First-principles data

With PBE+D3(BJ), we obtain for a neutral P-on-As antisite in Ga3PAsSb (space group P3m1) (24-atom cell, from the pure elements) (remark: doubtful: it includes the strain energy of another functional's geometry) a defect formation energy of -0.10 eV.
Calculations on cubic SrZrO3 (space group Pm-3m) with PBE yield a mean electronic relative permittivity of 4.585, a long-wavelength refractive index (mean over directions) of 2.141 and a birefringence (extraordinary less ordinary index) of 0.000.
With PBEsol, we obtain for the (100) surface of MnCoAs (space group P4/nmm) (9.0 Å film) a surface energy of 1.83 J/m2.
Calculations on Ga₂Al₂NAsP₂ (space group Pm, no. 6) with PBE yield an energy of mixing from Ga2Al2NP3 and Ga2Al2NAs3 in the Pm structure of 13.74 meV/atom.
With SevenNet-l3i5 (machine-learned potential), we obtain for the (001) surface of α-cristobalite SiO2 (space group P41212) (8.6 Å film) a surface energy of 1.91 J/m2. As measured, SiO2 (phase not stated) has a mean surface energy of 0.307 J/m² (silica).
Calculations on a B_{N} center (site 2 of 2) in Hf₄CN₃ (space group I4/mmm, no. 139) (x_B = 6.67%) with revTPSS yield a density of states within about 0.4 eV of the Fermi level of 0.232 states/eV per atom.
With HSEsol, we obtain for a two-dimensional crystal of HfZr₃S₂Se₄Te₂ a theoretical band gap of 0.65 eV.
Calculations on the (112̄0) surface plane of hexagonal close-packed Re (thickness t = 5.5 Å) with PBEsol yield a density of states within about 0.2 eV of the Fermi level of 0.977 states/eV per atom.